SnGeTe3 [No. 14] by r²SCAN+rVV10 → Ge–Te nearest-neighbor distance 2.57 angstrom, Sn–Te nearest-neighbor distance 2.97 angstrom